Calculated properties

InGaZnO4 in the amorphous phase, O atom (bonded to 3 In and 1 Zn; 3.35 Å from the defect) at interstitial H (charge -1; as H on metal; nearest metals Zn at 1.6 Å, Zn at 1.7 Å, Zn at 3.0 Å, Ga at 3.1 Å and Zn at 3.2 Å) | r2SCAN (remark: such values missed their lab check; a learned potential made the glass; usually not the lowest form at this charge) | C_Q (e²qQ/h) of ¹⁷O: 2.63 MHz | asymmetry parameter η of the electric field gradient tensor: 0.69